We ran r²SCAN on Ca4 N12 P6 Se1 (I-43m) and found that its computed energy gap is 4.6 eV.
Measurements on As2Te0.5Se2.5 (alloy, amorphous) find an optical gap of 1.13 eV (298 K, photon energy where absorption coefficient is about 8 cm-1, optical transmission). When ordered As2Te0.5Se2.5 (P2_1) is calculated with HSE06, the computed energy gap is 1.9 eV.